Simulation summary

formula  symmetry  case  theory  remark  substitution energy E_sub [eV]
Ti2PtCuAl2  P-6m2  Hf substituting for Ti, 1 in 16  r2SCAN+rVV10  doubtful: the cells may differ in a second way, such as a distortion that only some of them made, so their differences needn't come from the stated change  -0.23
Ca2TaPt3Ge4  C222  Sb substituting for Ge (site 3 of 3), 1 in 12  PET-OMAD-S (machine-learned potential)  -  0.31
fct CoPt  -  substitutional hafnium impurity at the cobalt site (Hf_Co), sublattice concentration 1/16  PBEsol  -  -2.44
O₈Ta₂Zn₃  C2/c  substitutional cobalt impurity at the tantalum site (Co_Ta), sublattice concentration 1/4  PBEsol  -  8.44